Q: What does r2SCAN meta-GGA give for CuAl (10-1) (space group P2/m, no. 10)?
A: The E_surf is 1.06 J/m2.